GaAs(110) (clean surface), surface As atom (bonded to 3 Ga and As; 0.2 Å below the adsorbate-free surface's top heavy atom) beside reacted SF6 (split into F3S (with no bond to the surface) and 3 × F (on Ga)), adsorbed at an areal density of 0.74/nm² by PBEsol ΔSCF on r2SCAN+rVV10 geometries (remark: its lab check passed, but had no case like this; other products may be lower) → ΔE$_{B}$(As 3d5/2) relative to the substrate line 0.25 eV